crystal & case & theory & remark & pseudocubic short-axis length [Å] & length of the middle pseudocubic axis [Å] & long-axis lattice parameter of the pseudocubic cell [Å] \\
\hline
Ti-doped antipolar orthorhombic Pbca Hf₀.₂₅Zr₀.₇₅O₂ with 6.25% of the cation sites occupied by Ti & stress-free, one quasi-random Zr23Hf7Ti2O64 cell & r2SCAN+rVV10 & not checked against measurements & 5.002 & 5.060 & 5.233 \\
antipolar orthorhombic (Pbca) ZrO2 with Sr on 3.12% of the cation sites and Ta on 6.25% of the cation sites & stress-free, one quasi-random Zr29Ta2SrO64 cell & r2SCAN+rVV10 & not checked against measurements & 5.038 & 5.092 & 5.263 \\
antipolar o-HfO₂ (Pbca) with 6.25% Gd cation substitution compensated by 1.56% vacancies on the O sublattice & clamped to the polar phase's (001) plane at 0% biaxial strain, in its own lowest orientation, one quasi-random Hf30Gd2O63 cell & LDA & not checked against measurements & 4.996 & 5.022 & 5.199 \\
co-substituted orthorhombic ZrO₂ (space group Pbcn, No. 60) with 6.25% Y occupancy of the cation sites and 3.12% Cl occupancy of the anion sites & stress-free, one quasi-random Zr30Y2O62Cl2 cell & r²SCAN & not checked against measurements & 5.047 & 5.274 & 5.746 \\
orthorhombic antipolar HfO₂ (space group No. 61, Pbca) containing uncompensated oxygen vacancies on 1.56% of the O sublattice & clamped to the polar phase's (001) plane at 0% biaxial strain, in its own lowest orientation, Hf32O63 cell & r2SCAN+rVV10 & not checked against measurements & 4.993 & 5.017 & 5.230 \\
antipolar Pbca phase of HfO₂ with 3.12% of anion sites occupied by N and 1.56% of O sites left vacant for charge compensation & clamped to the polar phase's (001) plane at 0% biaxial strain, in its own lowest orientation, Hf32O61N2 cell & r²SCAN & not checked against measurements & 5.032 & 5.070 & 5.242 \\
antipolar o-Hf₀.₅Zr₀.₅O₂ (Pbca) with 6.25% of cation sites occupied by Al and 6.25% by P & stress-free, one quasi-random Hf14Zr14Al2P2O64 cell & r2SCAN+rVV10 & not checked against measurements & 5.019 & 5.074 & 5.169 \\
t-phase (P42/nmc) HfO₂ with La and Si dopants on 12.5% and 6.25% of the cation sites and compensating vacancies on 3.12% of the O sublattice & stress-free, one quasi-random Hf26La4Si2O62 cell & LDA & not checked against measurements; the tetragonal cell is distorted, and is tetragonal only on average & 5.075 & 5.116 & 5.124 \\